DFT results

AlCdSbSe (R3m) was studied in HSE06+D3, where its formation enthalpy equals -0.46 eV atom⁻¹.
NiCa₂Cl₂ (P-3m1) was studied in r2SCAN+rVV10, where its V/N equals 25.2 Å³ per atom.
Within r2SCAN+rVV10, against HSE06's band edges, interstitial H in TaS2Cl2 (C2/m) is found to have an acceptor charge transition level referenced to the VBM of 0.93 eV, a deepest defect transition level, from the nearer of the VBM and CBM of 0.93 eV and a formation energy of H_i⁺ at the VBM of 1.54 eV.
GaMg₂AgS₄ (I-42m) was studied in r2SCANh, where its V/N equals 22.1 Å³ per atom.
Within r2SCAN+rVV10, NaCl-type MgTe is found to have a formation enthalpy of -0.99 eV atom⁻¹. Experiment gives MgTe (wurtzite (B4), P63mc) a formation enthalpy of -208 kJ/mol (298 K).
TiMg₇O₉ (P312) was studied in DFT-HSE06, where its magnetic moment equals 0.00 μB per atom.
Within r2SCAN+rVV10, WC-type TaN is found to have a magnetic moment of 0.00 μB per atom.
Within DFT-r2SCAN, TlLaO3 (Pnma) is found to have a mass per unit volume of 8.55 g/cc, a decomposition energy (negative if stable) of 42 meV/atom and a cohesive energy Ec of 5.12 eV atom⁻¹.
NiCa₄Ge₃ (C2/m) was studied in DFT-r2SCAN, where its formation enthalpy equals -0.59 eV atom⁻¹.
Within DFT-r2SCAN, CuW₇C₈ (Fm-3m) (no spin) is found to have a mass per unit volume of 14.59 g/cc, a cohesive energy Ec of 7.17 eV atom⁻¹ and an electronic density of states at the Fermi level N(EF) of 0.346 per eV per atom.
Within DFT-r2SCAN, GaTlO₂ (R32) is found to have a clamped-ion permittivity ε∞ computed with the r2SCAN functional of 5.20.
AlBa₂PS₂ (Pnma) was studied in DFT-HSE06, where its V/N equals 27.2 Å³ per atom.
Within DFT-r2SCAN, ZnCu₄Ni₇ (P6₃) (remark: the magnetic order is undecided) is found to have a magnetic moment of 0.33 μB per atom.
The H interstitial in 2H-TaLiS₂ was studied in DFT-r2SCAN, where its E_bind (single H interstitial) equals -1.24 eV, its ΔV_rel(H_i) equals 3.8 Å3 and its M_tot(host cell + one H atom) − M_tot(host cell) equals 0.00 μB.
InMgF₃ (Pm-3m) was studied in r2SCAN+rVV10, where its formation enthalpy equals -2.99 eV atom⁻¹.
Within DFT-r2SCAN, the Ba₅Ge₄S₃(100) surface (P2₁/m) is found to have a surface formation energy of 0.38 J m-2.
Within DFT-r2SCAN, the NbCu₃Sr₂O₆(10-10) surface (P6₃/mcm) is found to have an ionization potential (IP) of 2.99 eV.
The (0001) surface of NaNbSe2 (P63/mmc) was studied in r2SCAN+rVV10 (remark: may be polar), where its surface formation energy equals 1.07 J m-2.
wurtzite-derived CdGeN₂ was studied in r2SCAN+rVV10, where its V/N equals 13.0 Å³ per atom.
Within DFT-r2SCAN, AgZn2GaS4 (I-42m) is found to have a mass per unit volume of 4.42 g/cc, a decomposition energy (negative if stable) of 10 meV/atom and a cohesive energy Ec of 3.34 eV atom⁻¹.
the Nb₄Ga₂In₃Li₃O₈(0001) surface (P-3) was studied in DFT-r2SCAN (remark: on the InGa side of (0001), next to Ga and In), where its r2SCAN H₂(g) dissociative chemisorption barrier equals 1.18 eV, its H₂ dissociated-state energy with the fragments next to each other (r2SCAN meta-GGA) equals 0.99 eV and its transition-state energy ETS for dissociative adsorption of H₂ (r²SCAN) equals 1.18 eV.
NiBe₁₁Se₁₂ (Fdd2) was studied in r2SCANh, where its V/N equals 15.9 Å³ per atom.
Within DFT-r2SCAN, Ti₂HfScN₄ (R-3m) is found to have a bulk elastic modulus of 263 GPa.
Within DFT-r2SCAN, Ga₃In₈N₁₁ (P2₁) is found to have a mass per unit volume of 6.76 g/cc, a decomposition energy (negative if stable) of 15 meV/atom and a cohesive energy Ec of 3.89 eV atom⁻¹.